RuSc<sub>2</sub>Mg<sub>3</sub> (space group P4/mmm) | AM05 | volume: 20.6 A^3/atom
AlBAsSb (space group R3m), at 8 GPa | TASK | calculated energy gap: 0.00 eV